Simulation summary

With DFT-r2SCAN, we obtain for trigonal AlPd$_{3}$Sc$_{2}$ [#164] a hyperbolic bandwidth of 0.00 eV and a ⟨ε$_{2}$^inter⟩ (800–2500 nm) of 33.